Simulation summary

r2SCAN+rVV10 gives adsorbed Cu cluster of size n = 5 on Si(111) whose top Si atoms each carry one H (lowest-energy geometry found, no chemical reaction with the support) (remark: this method missed its lab check; includes a change of depth between the clusters; a larger cell may hold a lower, longer shape; rests on an intact structure that is metastable against reacting with the surface) a splitting energy into 3-atom + 2-atom adsorbed clusters of 1.86 eV.